Computed values

Q: What does r2SCAN give for Ag9GaIn2 (P4/mmm)?
A: The absorptive part ε_2 of the interband dielectric function averaged from 800 to 2500 nm is 24.

Task: estimate the r2SCAN result for GeLaNRu2 (Cmcm).
Answer: absorptive part ε_2 of the interband dielectric function averaged from 800 to 2500 nm 32

Q: What does r2SCAN give for Pd6In2Sb (P-62m)?
A: The absorptive part ε_2 of the interband dielectric function averaged from 800 to 2500 nm is 33.

Task: estimate the r2SCAN result for Hf5Nb (P-62m).
Answer: absorptive part ε_2 of the interband dielectric function averaged from 800 to 2500 nm 34

Task: estimate the r2SCAN result for LaPtP (P63/mmc).
Answer: absorptive part ε_2 of the interband dielectric function averaged from 800 to 2500 nm 16

Q: What does r2SCAN give for La2Rh5Ga2Sn (P4/mbm)?
A: The absorptive part ε_2 of the interband dielectric function averaged from 800 to 2500 nm is 31.

Q: What does r2SCAN give for PbPd2Tb2 (P4/mbm)?
A: The absorptive part ε_2 of the interband dielectric function averaged from 800 to 2500 nm is 35.

Q: What does r2SCAN give for AuCuPd4 (P4/mmm)?
A: The absorptive part ε_2 of the interband dielectric function averaged from 800 to 2500 nm is 41.

Q: What does r2SCAN give for HfSZr (C2/m)?
A: The absorptive part ε_2 of the interband dielectric function averaged from 800 to 2500 nm is 28.

Task: estimate the r2SCAN result for Ni2PdCu6 (P-6m2).
Answer: absorptive part ε_2 of the interband dielectric function averaged from 800 to 2500 nm 35

Q: What does r2SCAN give for SiTiW (Pnma)?
A: The absorptive part ε_2 of the interband dielectric function averaged from 800 to 2500 nm is 35.

Q: What does r2SCAN give for LiNb4O6 (Pmmm)?
A: The absorptive part ε_2 of the interband dielectric function averaged from 800 to 2500 nm is 6.3.

Q: What does r2SCAN give for Al3GeSr (I4mm)?
A: The absorptive part ε_2 of the interband dielectric function averaged from 800 to 2500 nm is 22.

Q: What does r2SCAN give for CaIr2Si2 (I4/mmm)?
A: The absorptive part ε_2 of the interband dielectric function averaged from 800 to 2500 nm is 16.

Task: estimate the r2SCAN result for Rh5SiTi (P4/mmm).
Answer: absorptive part ε_2 of the interband dielectric function averaged from 800 to 2500 nm 45

Task: estimate the r2SCAN result for Y2Pd3GaGe4 (P-4m2).
Answer: absorptive part ε_2 of the interband dielectric function averaged from 800 to 2500 nm 31

Task: estimate the r2SCAN result for InPd9Y2 (P4/mmm).
Answer: absorptive part ε_2 of the interband dielectric function averaged from 800 to 2500 nm 28

Q: What does r2SCAN give for Pu5Ru3 (I4/mcm)?
A: The absorptive part ε_2 of the interband dielectric function averaged from 800 to 2500 nm is 56.

Task: estimate the r2SCAN result for BaCuPt2 (R3m).
Answer: absorptive part ε_2 of the interband dielectric function averaged from 800 to 2500 nm 15

Task: estimate the r2SCAN result for Ni5Si4Y2 (Fmmm).
Answer: absorptive part ε_2 of the interband dielectric function averaged from 800 to 2500 nm 31

Q: What does r2SCAN give for Ga4Ti3 (I4/mmm)?
A: The absorptive part ε_2 of the interband dielectric function averaged from 800 to 2500 nm is 25.

Task: estimate the r2SCAN result for NiRhRuTi (Pmmm).
Answer: absorptive part ε_2 of the interband dielectric function averaged from 800 to 2500 nm 47

Task: estimate the r2SCAN result for B2HoRu (Pnma).
Answer: absorptive part ε_2 of the interband dielectric function averaged from 800 to 2500 nm 23

Task: estimate the r2SCAN result for CFeRu2Zr (P4/mmm).
Answer: absorptive part ε_2 of the interband dielectric function averaged from 800 to 2500 nm 18

Q: What does r2SCAN give for AgHf2Zn (P4mm)?
A: The absorptive part ε_2 of the interband dielectric function averaged from 800 to 2500 nm is 34.

Q: What does r2SCAN give for Mg4NiRh3 (R-3m)?
A: The absorptive part ε_2 of the interband dielectric function averaged from 800 to 2500 nm is 17.

Task: estimate the r2SCAN result for YTa3C4 (Cmmm).
Answer: absorptive part ε_2 of the interband dielectric function averaged from 800 to 2500 nm 19

Task: estimate the r2SCAN result for AsSc4Se2Sn (P2/m).
Answer: absorptive part ε_2 of the interband dielectric function averaged from 800 to 2500 nm 9.8

Q: What does r2SCAN give for Ni2Rh2GeSi (P4mm)?
A: The absorptive part ε_2 of the interband dielectric function averaged from 800 to 2500 nm is 30.

Task: estimate the r2SCAN result for Co4GaV3 (P4/mmm).
Answer: absorptive part ε_2 of the interband dielectric function averaged from 800 to 2500 nm 26

Q: What does r2SCAN give for Ca2CoIr3 (R-3m)?
A: The absorptive part ε_2 of the interband dielectric function averaged from 800 to 2500 nm is 50.

Q: What does r2SCAN give for BaCuPtSb2 (P4/nmm)?
A: The absorptive part ε_2 of the interband dielectric function averaged from 800 to 2500 nm is 23.